DFT results

compound  case  method  remark  W 4f7/2 core-electron binding energy (CEBE) from E_F on a scale anchored to one measured line [eV]  tungsten 4f7/2 core-electron binding energy shift (ΔCEBE) from the same level in the substrate [eV]  W 4f7/2 initial-state shift vs. the substrate line [eV]  final-state component of the W 4f7/2 CLS (referenced to the substrate line) [eV]
clean (110) surface of tungsten  surface W atom (bonded to 10 W, and to O of the adsorbate; 0.1 Å above the adsorbate-free surface's top heavy atom; one of 4 alike) beside reacted MeSO3H (split into CH3O2S (on W) and OH (on W)), surface coverage 0.88 nm⁻²  r²SCAN ΔSCF on r²SCAN+rVV10 geometries  its lab check passed, but had no case like this; other products may be lower  31.38  -0.01  0.15  -0.16